Relaxed structures from a DFT study of interstitial Ni at the P core of the 30° Shockley partial in InP (F-43m)

They can include metastable forms and reference structures, such as a clean host or a free molecule. Learned potentials proposed many of the starting structures, and made any amorphous part.

The defect in the dipole's cell (In288NiP288, charge +1, net moment 1 μB), relaxed in r2SCAN:
577
Lattice="22.3452 -20.4671 0.9988 21.172 20.4671 -0.9253 0 0 16.707" pbc="T T T"
P 13.006 9.796 -0.407
P 27.511 9.776 -0.252
In 15.435 10.632 -0.279
In 29.906 10.643 -0.335
P 15.465 13.196 -0.256
P 17.897 6.388 -0.227
P 25.14 6.373 -0.191
In 20.316 7.228 -0.189
In 27.543 7.224 -0.246
P 20.285 9.782 -0.207
In 22.698 10.628 -0.2
P 22.699 13.184 -0.162
In 17.89 14.042 -0.176
In 25.105 14.035 -0.195
P 22.811 2.964 -0.102
In 17.997 3.839 -0.125
In 25.214 3.82 -0.125
P 17.961 16.601 -0.085
P 25.131 16.59 -0.112
In 20.386 17.469 -0.061
In 15.836 0.437 0.028
In 22.953 0.413 0.04
P 20.555 -0.441 0.065
P 18.309 -3.847 0.229
In 20.712 -2.993 0.182
In 27.992 -2.986 0.245
P 13.504 -0.495 0.163
In 13.549 -3.042 0.319
P 30.527 -7.234 0.392
P 32.975 -3.749 0.38
In 11.177 -6.569 0.495
In 32.946 -6.333 0.486
P 11.225 -4.055 0.519
P 8.737 -7.285 0.626
In 6.348 -3.004 0.743
In 35.416 -2.931 0.844
P 6.379 -0.44 0.886
In 4.048 0.47 0.996
P 42.939 -0.438 1.088
In 40.544 0.426 1.149
P 4.422 3.003 1.231
P 35.607 -0.394 1.258
In 6.885 3.826 1.275
P 6.924 6.383 1.405
In 35.924 3.897 1.516
P 35.969 6.444 1.558
In 9.364 7.188 1.591
P 9.954 -0.654 1.709
P 11.901 2.907 1.68
P 33.521 3.127 1.693
In 31.144 7.287 1.709
P 31.131 9.83 1.735
In 11.791 10.671 1.661
P 14.243 6.382 1.759
P 28.762 6.387 1.833
P 16.652 9.787 1.82
In 26.309 10.625 1.845
In 14.302 3.825 1.863
In 28.82 3.83 1.904
P 21.526 6.374 1.907
In 16.668 7.228 1.85
In 23.935 7.222 1.9
P 23.903 9.777 1.886
In 19.073 10.632 1.88
P 19.09 13.191 1.916
P 26.302 13.179 1.88
In 21.505 14.044 1.934
P 31.265 -0.455 1.999
P 19.201 2.97 1.977
P 26.427 2.967 1.966
In 21.609 3.82 1.983
P 21.562 16.602 2.025
In 23.974 17.468 1.999
P 24.183 -0.446 2.125
In 19.345 0.42 2.147
In 26.578 0.415 2.09
In 21.933 -16.621 2.242
P 16.942 -0.429 2.182
In 12.238 0.4 2.166
P 19.522 -17.483 2.29
P 22.003 -14.064 2.33
In 24.42 -13.213 2.333
In 21.998 -6.397 2.344
P 21.935 -3.842 2.275
In 17.104 -2.981 2.31
In 24.345 -2.997 2.279
In 33.507 0.662 2.329
In 17.201 -13.186 2.397
P 24.443 -10.654 2.369
P 17.2 -10.634 2.428
In 19.612 -9.797 2.378
In 26.864 -9.811 2.411
P 26.855 -7.251 2.384
P 19.587 -7.243 2.367
P 14.713 -3.854 2.428
P 29.231 -3.843 2.362
In 31.648 -2.959 2.402
P 31.729 -10.697 2.549
In 14.754 -6.409 2.458
In 29.275 -6.402 2.459
In 9.959 -3.121 2.512
In 12.375 -9.819 2.571
P 12.358 -7.272 2.618
P 34.162 -7.219 2.6
In 7.53 -6.442 2.723
In 36.597 -6.403 2.822
P 7.551 -3.892 2.784
In 7.804 0.422 2.829
P 36.657 -3.841 2.911
In 39.105 -3.01 3.011
P 2.956 -0.439 3.099
P 39.362 -0.46 3.227
In 0.569 0.435 3.151
In 36.977 0.38 3.329
P 8.129 2.928 3.364
P 37.096 2.962 3.563
In 10.588 3.72 3.702
P 10.583 6.305 3.707
In 34.775 7.275 3.665
In 32.378 3.99 3.813
P 32.347 6.515 3.8
In 12.996 7.215 3.825
P 13.003 9.789 3.767
In 29.926 10.654 3.837
In 27.556 7.237 3.925
P 27.525 9.791 3.923
In 15.429 10.635 3.898
P 15.455 13.199 3.922
P 15.53 2.966 3.976
P 30.038 2.967 3.975
In 17.954 3.818 4.037
P 17.887 6.374 3.951
P 25.153 6.377 3.985
In 20.306 7.222 3.988
P 20.285 9.78 3.969
In 22.698 10.632 3.976
P 22.712 13.192 4.012
In 17.881 14.039 4.007
In 25.121 14.05 3.981
In 30.125 0.391 4.13
P 22.825 2.968 4.078
In 25.224 3.822 4.051
P 17.943 16.598 4.106
P 25.184 16.611 4.061
In 20.364 17.462 4.122
P 27.741 -0.455 4.213
P 20.588 -0.439 4.221
In 15.663 0.42 4.24
In 22.983 0.417 4.204
P 23.13 -17.475 4.324
In 25.555 -16.614 4.323
In 18.317 -16.623 4.388
P 25.627 -14.057 4.424
In 20.798 -13.21 4.425
P 23.21 -7.247 4.439
P 25.568 -3.851 4.384
P 18.321 -3.839 4.39
In 20.723 -2.991 4.356
In 27.984 -2.999 4.425
P 13.224 -0.437 4.388
P 18.388 -14.062 4.47
In 28.053 -13.213 4.484
P 20.814 -10.652 4.463
P 28.09 -10.65 4.508
In 16.003 -9.796 4.531
In 23.228 -9.804 4.455
P 15.977 -7.246 4.53
In 18.38 -6.394 4.455
In 25.629 -6.407 4.463
P 32.988 -3.73 4.546
In 13.477 -2.988 4.49
P 13.603 -10.652 4.627
In 30.518 -9.803 4.615
P 30.533 -7.227 4.563
In 11.116 -6.367 4.683
In 32.949 -6.316 4.657
P 11.064 -3.78 4.712
P 8.733 -7.261 4.802
In 6.428 -3.004 4.913
In 35.456 -2.975 5.011
P 6.711 -0.444 5.009
In 4.273 0.428 5.135
In 33.595 0.654 5.139
P 42.875 -0.445 5.286
In 40.491 0.43 5.359
P 4.435 2.983 5.399
In 6.873 3.82 5.442
P 35.839 -0.472 5.465
P 6.927 6.382 5.569
In 35.956 3.905 5.668
P 35.98 6.45 5.74
In 9.356 7.211 5.759
In 11.789 10.679 5.83
P 11.83 2.887 5.89
P 33.572 3.103 5.868
P 14.225 6.362 5.934
In 31.141 7.297 5.908
P 31.13 9.838 5.919
In 14.26 3.797 6.021
In 28.818 3.834 6.041
P 28.76 6.391 6.009
In 16.653 7.215 6.024
P 16.648 9.777 5.993
In 26.308 10.622 6.018
P 19.192 2.975 6.137
P 26.427 2.968 6.146
P 21.526 6.375 6.081
In 23.936 7.222 6.07
P 23.902 9.776 6.061
In 19.07 10.624 6.054
P 19.094 13.184 6.088
P 26.298 13.175 6.06
In 21.509 14.042 6.106
P 31.482 -0.381 6.207
In 21.602 3.822 6.151
P 21.571 16.601 6.191
In 23.982 17.475 6.16
P 16.968 -0.435 6.292
P 24.168 -0.446 6.316
In 19.363 0.425 6.277
In 26.559 0.416 6.292
In 21.925 -16.616 6.418
P 19.512 -17.479 6.465
P 22.001 -14.059 6.507
In 24.416 -13.201 6.51
P 24.447 -10.644 6.544
P 19.586 -7.239 6.545
In 21.998 -6.396 6.524
P 21.933 -3.841 6.455
P 29.262 -3.821 6.533
In 17.102 -2.987 6.464
In 24.344 -2.997 6.458
In 17.211 -13.182 6.573
P 17.205 -10.631 6.616
In 19.615 -9.793 6.556
In 26.87 -9.801 6.589
P 26.868 -7.24 6.561
In 14.759 -6.405 6.616
In 29.291 -6.386 6.632
P 14.71 -3.85 6.553
In 31.679 -2.913 6.571
In 12.095 0.411 6.574
P 31.725 -10.681 6.722
In 12.376 -9.821 6.708
P 12.362 -7.275 6.711
P 34.159 -7.213 6.773
In 7.527 -6.452 6.91
In 9.925 -3.102 6.932
In 36.596 -6.408 7.011
P 7.527 -3.906 7.003
P 36.65 -3.847 7.115
In 39.09 -2.997 7.2
P 2.993 -0.429 7.19
In 7.668 0.449 7.23
In 0.601 0.436 7.274
P 39.314 -0.443 7.455
In 36.935 0.466 7.568
P 8.072 2.97 7.557
P 9.92 -0.624 7.738
P 37.106 3.015 7.751
In 34.766 7.293 7.837
In 10.537 3.762 7.893
P 10.563 6.339 7.878
P 13.001 9.803 7.936
In 32.368 3.907 7.953
P 32.36 6.457 7.972
In 12.982 7.234 7.987
In 29.908 10.648 8.016
P 15.547 2.986 8.127
P 30.009 3.004 8.148
P 17.892 6.389 8.125
In 27.544 7.225 8.101
P 20.284 9.782 8.146
P 27.513 9.779 8.1
In 15.434 10.628 8.075
P 15.467 13.191 8.099
In 30.204 0.462 8.243
In 17.961 3.838 8.202
In 25.212 3.822 8.224
P 25.141 6.375 8.162
In 20.311 7.227 8.162
In 22.697 10.628 8.152
P 22.7 13.184 8.191
In 17.892 14.039 8.179
In 25.106 14.035 8.158
P 25.132 16.59 8.242
P 22.81 2.966 8.252
P 17.965 16.598 8.271
In 20.39 17.467 8.296
P 20.546 -0.436 8.396
P 27.816 -0.436 8.371
In 22.948 0.414 8.383
In 15.841 0.457 8.386
P 23.132 -17.476 8.492
In 25.554 -16.614 8.487
In 20.711 -2.988 8.529
P 13.508 -0.462 8.517
In 18.341 -16.612 8.574
P 25.629 -14.058 8.591
In 20.806 -13.204 8.605
P 20.823 -10.647 8.639
In 23.236 -9.799 8.633
P 23.221 -7.242 8.614
In 18.368 -6.396 8.63
In 25.638 -6.398 8.638
P 18.307 -3.841 8.558
P 25.584 -3.839 8.558
In 28.002 -2.987 8.592
P 18.397 -14.054 8.65
In 28.058 -13.221 8.655
P 28.09 -10.656 8.684
In 15.987 -9.785 8.708
P 15.956 -7.229 8.711
P 30.528 -7.23 8.742
P 32.97 -3.744 8.727
In 13.546 -3.018 8.661
P 13.576 -10.622 8.805
In 30.516 -9.806 8.795
In 11.177 -6.557 8.847
In 32.947 -6.331 8.837
P 11.227 -4.041 8.867
P 8.739 -7.279 8.979
In 6.349 -3.006 9.098
In 35.414 -2.963 9.19
P 6.385 -0.444 9.228
In 4.052 0.468 9.346
P 42.959 -0.442 9.453
In 40.57 0.427 9.515
P 35.654 -0.416 9.616
P 4.394 3.003 9.588
In 6.843 3.834 9.637
P 6.915 6.39 9.761
In 35.962 3.914 9.862
P 35.975 6.455 9.91
P 9.967 -0.623 9.981
P 11.858 2.964 10.013
In 9.352 7.206 9.951
In 11.792 10.667 10.013
P 33.546 3.156 10.072
P 14.232 6.414 10.091
In 31.142 7.297 10.058
P 31.132 9.84 10.088
In 28.809 3.842 10.242
In 14.271 3.863 10.155
P 28.76 6.396 10.186
In 16.664 7.228 10.202
In 23.931 7.224 10.25
P 16.653 9.786 10.175
P 23.903 9.78 10.238
In 19.074 10.631 10.233
In 26.311 10.631 10.196
P 26.309 13.186 10.232
P 19.173 2.972 10.315
P 26.422 2.97 10.317
In 21.588 3.821 10.327
P 21.521 6.375 10.259
P 19.093 13.189 10.271
In 21.508 14.042 10.289
P 31.306 -0.449 10.409
In 26.576 0.418 10.434
P 21.567 16.6 10.381
In 23.979 17.467 10.355
P 16.969 -0.452 10.51
P 24.181 -0.444 10.47
In 19.364 0.425 10.488
In 12.216 0.469 10.498
In 33.546 0.678 10.507
P 19.533 -17.481 10.644
In 21.942 -16.617 10.598
P 21.936 -3.839 10.622
In 24.347 -2.995 10.629
P 22.008 -14.061 10.685
In 17.211 -13.181 10.748
In 24.424 -13.211 10.689
P 24.447 -10.651 10.723
In 19.616 -9.793 10.729
P 19.589 -7.239 10.714
P 26.86 -7.246 10.739
In 22 -6.395 10.695
P 29.24 -3.835 10.716
In 17.116 -3.005 10.652
P 17.205 -10.63 10.782
In 26.868 -9.808 10.766
In 14.75 -6.389 10.812
In 29.282 -6.399 10.813
P 14.711 -3.828 10.775
In 31.665 -2.978 10.769
P 31.724 -10.684 10.906
In 12.375 -9.807 10.924
In 9.973 -3.079 10.853
P 12.357 -7.258 10.972
P 34.163 -7.223 10.952
In 7.537 -6.428 11.076
P 7.569 -3.877 11.137
In 36.599 -6.412 11.176
In 7.815 0.426 11.158
P 36.66 -3.847 11.264
In 39.108 -3.016 11.365
P 2.972 -0.441 11.456
In 0.585 0.435 11.514
P 39.366 -0.463 11.585
In 37 0.411 11.674
P 8.106 2.929 11.707
P 37.114 2.978 11.917
In 34.777 7.281 12.017
In 10.557 3.722 12.059
P 10.572 6.308 12.062
P 13.003 9.783 12.123
In 32.343 4.007 12.162
P 32.345 6.526 12.151
In 12.986 7.207 12.169
In 29.928 10.671 12.188
P 15.488 3 12.265
P 30.014 2.987 12.328
P 17.877 6.355 12.302
P 25.149 6.382 12.336
In 20.297 7.214 12.341
In 27.55 7.247 12.275
P 20.283 9.774 12.323
P 27.527 9.8 12.275
In 15.429 10.631 12.253
In 22.697 10.629 12.33
P 15.455 13.197 12.279
In 25.124 14.05 12.334
P 22.812 2.969 12.421
In 17.947 3.791 12.404
In 25.21 3.827 12.397
P 22.714 13.189 12.366
In 17.882 14.037 12.36
P 25.191 16.611 12.416
In 22.98 0.418 12.549
In 30.095 0.423 12.491
P 17.944 16.596 12.46
In 20.367 17.46 12.477
P 27.73 -0.455 12.562
P 20.588 -0.441 12.568
In 15.805 0.37 12.597
P 23.13 -17.475 12.686
In 18.341 -16.615 12.744
In 25.551 -16.614 12.689
P 18.327 -3.849 12.741
P 25.568 -3.847 12.737
In 20.727 -2.994 12.706
P 18.392 -14.057 12.825
P 25.627 -14.057 12.782
In 20.804 -13.205 12.78
In 28.052 -13.213 12.845
P 20.816 -10.648 12.816
In 23.231 -9.801 12.808
P 23.211 -7.244 12.791
In 18.383 -6.402 12.806
In 25.63 -6.405 12.817
In 27.986 -3.001 12.78
In 13.51 -2.92 12.846
P 13.092 -0.355 12.772
P 28.089 -10.65 12.866
In 16.003 -9.791 12.881
P 15.976 -7.241 12.878
P 30.529 -7.228 12.922
P 32.984 -3.751 12.91
P 13.602 -10.647 12.978
In 30.516 -9.803 12.977
In 11.123 -6.328 13.033
In 32.951 -6.339 13.016
Ni 13.772 1.766 13.019
P 11.086 -3.732 13.061
P 8.743 -7.243 13.155
In 6.435 -3.001 13.265
In 35.444 -2.998 13.355
P 6.737 -0.442 13.358
In 4.293 0.425 13.491
P 42.876 -0.446 13.641
In 40.493 0.432 13.717
In 33.548 0.671 13.665
P 35.787 -0.464 13.763
P 4.444 2.98 13.76
In 6.883 3.813 13.805
P 6.932 6.376 13.927
In 35.969 3.912 14.02
P 11.886 2.765 14.138
P 35.976 6.453 14.092
In 9.363 7.205 14.123
P 33.561 3.134 14.207
In 11.793 10.668 14.19
P 14.219 6.375 14.296
In 31.134 7.308 14.26
P 16.648 9.774 14.348
P 31.128 9.847 14.269
In 28.794 3.849 14.402
P 21.523 6.372 14.433
P 28.752 6.402 14.36
In 16.66 7.212 14.377
In 23.933 7.22 14.424
P 23.9 9.774 14.415
In 19.07 10.623 14.408
In 26.307 10.62 14.373
P 19.094 13.182 14.442
P 26.296 13.172 14.415
P 19.191 2.96 14.501
P 26.41 2.97 14.491
In 14.363 3.843 14.45
In 21.601 3.819 14.502
In 21.509 14.041 14.459
P 21.573 16.6 14.545
In 23.984 17.475 14.513
P 31.428 -0.406 14.553
In 19.395 0.411 14.648
In 26.535 0.418 14.638
P 17.013 -0.474 14.677
P 24.15 -0.448 14.664
P 19.515 -17.479 14.826
In 21.928 -16.615 14.78
P 21.93 -3.843 14.809
In 17.122 -3.022 14.832
In 24.34 -2.998 14.812
P 22 -14.058 14.864
In 17.21 -13.182 14.926
In 24.416 -13.201 14.868
P 24.446 -10.643 14.9
In 19.614 -9.794 14.911
In 26.868 -9.801 14.946
P 19.584 -7.24 14.901
P 26.865 -7.24 14.916
In 21.995 -6.398 14.877
P 14.715 -3.845 14.904
P 29.255 -3.821 14.892
In 31.68 -2.945 14.941
P 17.202 -10.631 14.966
In 14.757 -6.402 14.963
In 29.288 -6.389 14.992
In 11.985 0.323 14.988
P 31.727 -10.687 15.082
In 12.374 -9.814 15.059
P 12.359 -7.267 15.058
P 34.161 -7.223 15.133
In 7.524 -6.456 15.264
In 9.924 -3.113 15.292
In 36.593 -6.402 15.363
P 7.524 -3.912 15.357
P 36.641 -3.837 15.468
P 2.999 -0.429 15.543
In 39.085 -2.997 15.551
In 0.605 0.435 15.627
In 7.664 0.451 15.596
P 39.274 -0.439 15.788
In 36.887 0.467 15.929
P 8.131 2.964 15.899
P 37.091 3.015 16.107
P 9.87 -0.666 16.185
In 10.639 3.719 16.198
P 10.587 6.307 16.23
In 34.761 7.29 16.196
In 32.347 3.912 16.326
P 32.353 6.461 16.315
In 12.992 7.226 16.366
P 15.591 2.979 16.542
P 29.989 3.004 16.49
In 30.159 0.462 16.604
P 27.778 -0.44 16.709
In 25.562 -16.617 16.847
P 23.138 -17.477 16.851
In 18.329 -16.613 16.929
P 25.631 -14.06 16.946
P 25.576 -3.842 16.912
P 18.39 -14.056 17.004
In 20.8 -13.205 16.96
In 28.06 -13.226 17.01
P 28.09 -10.66 17.039
P 20.818 -10.648 16.994
In 23.231 -9.801 16.987
P 23.215 -7.243 16.968
In 18.368 -6.401 16.992
In 25.632 -6.4 16.993
In 15.985 -9.789 17.06
P 15.955 -7.234 17.058
P 13.574 -10.624 17.155
In 30.516 -9.809 17.152
